CaPt2Y, (110) surface slab, about 10 Å thick (on the ordered crystal's own axes) by PBEsol -> density of states within about 0.2 eV of the Fermi level 0.478 states/eV per atom
LaCu2GaGe (P4/nmm) by LDA (remark: doubtful: it includes the strain energy of another functional's geometry) -> formation energy -0.54 eV/atom
Hf2SSe9Zr3 (Cm) by r²SCAN+rVV10 (remark: doubtful: it includes the strain energy of another functional's geometry) -> formation energy -1.60 eV/atom
Hf2MoRu(110) surface (P4/mmm), 6.8 Å film by HSE06 -> density of states within about 0.2 eV of the Fermi level 0.811 states/eV per atom
MgS8V4(001) surface (F-43m), 9.7 Å film by HISS (remark: doubtful: the cells may be in different spin or electronic states, so their differences needn't come from the stated change) -> ionization energy 7.03 eV
MgPb2Se5Sn2(010) surface (Imm2), 12.0 Å film by TASK -> ionization energy 4.24 eV
MoNNa5O4 (Cmcm), Ge incorporated on the N sublattice, 1 in 4 by LDA (remark: doubtful: it includes the strain energy of another functional's geometry) -> substitution energy 3.51 eV
WB (tungsten monoboride) (C2/c), Cl incorporated on the B sublattice, 1 in 14 by PBEsol -> density of states within about 0.4 eV of the Fermi level 0.380 states/eV per atom